Computed values

When Ni$_2$CaGeSi (P4/nmm, #129) is calculated with HISS, the volume is 15.3 Å³/atom.

When the Ta-Pd-Ir compound Ta$_2$Pd$_5$Ir$_5$ (P2/c, #13) (2/2 SL) is calculated with r²SCAN, the density of states within about 0.4 eV of the Fermi level is 0.684 states/eV per atom.